* C (space group Fd-3m), Ti on C's site, net spin 0 μB at charge 0 and 1 μB at charge -1: DD-r2SCAN (remark: such values missed their lab check) spectral width of the emission at T = 0 K (e⁻ capture, initial q = 0) 0.20 eV
* magnesium monoxide (space group No. 225), substitutional N on the O site, spin magnetic moments of 1 and 0 μB in charge states 0 and -1, respectively: hybrid DFT (HSE06) (remark: such values missed their lab check) spectral width of the emission at T = 0 K (e⁻ capture, initial q = 0) 0.72 eV
* monoclinic hafnium(IV) oxide, substitutional Ca on the Hf site next to an interstitial H atom, N↑ − N↓ equivalent to 1 μB at q = -2 and 0 μB at q = -3, higher-lying local minimum at q = -2: DFT (r2SCAN) (remark: one charge is never the lowest (negative U); the pair isn't bound at some charges; the host also self-traps holes; such values missed their lab check) full width at half maximum of the emission band at 0 K for hole capture at charge -3 0.49 eV
* β-gallium sesquioxide, substitutional Hf on the Ga site next to a Ga vacancy, 4-fold O-coordinated Ga site (mean distance 1.84 Å) and 4-fold O-coordinated Ga site (mean distance 1.84 Å), total magnetic moment 1 μB for q = -1 and 0 μB for q = -2, metastable configuration for q = -1: hybrid DFT (HSE06) (remark: it has rearranged away from the named sites; one charge is never the lowest (negative U); such values missed their lab check) spectral width of the emission at T = 0 K (e⁻ capture, initial q = -1) 0.58 eV
* beta-trisilicon tetranitride, substitutional Hf on the Si site next to an interstitial O atom, N↑ − N↓ equivalent to 1 μB at q = -1 and 0 μB at q = -2, higher-lying local minimum at q = -2: hybrid DFT (HSE06) (remark: one charge is never the lowest (negative U); such values missed their lab check) spectral width of the emission at T = 0 K (e⁻ capture, initial q = -1) 0.67 eV, full width at half maximum of the emission band at 0 K for hole capture at charge -2 0.50 eV
* monoclinic ZrO2 (space group P21/c), Pt on Zr's site, net spin 1 μB at charge -1 and 0 μB at charge -2, in a metastable form at charge -1: hybrid DFT (HSE06) (remark: one charge is never the lowest (negative U); such values missed their lab check) spectral width of the emission at T = 0 K (e⁻ capture, initial q = -1) 0.50 eV
* B3 aluminium arsenide, substitutional Ge on the Al site, spin magnetic moments of 0 and 1 μB in charge states +1 and 0, respectively: DFT (r2SCAN) (remark: such values missed their lab check) full width at half maximum of the emission band at 0 K for hole capture at charge 0 0.18 eV
* rutile (titanium(IV) oxide), substitutional Rh on the Ti site, net moment 2 μB in the +1 state and 1 μB in the 0 state, metastable atomic configuration in the +1 and 0 states: DD-r2SCAN (remark: depends on the cell's size; such values missed their lab check) spectral width of the emission at T = 0 K (e⁻ capture, initial q = +1) 0.47 eV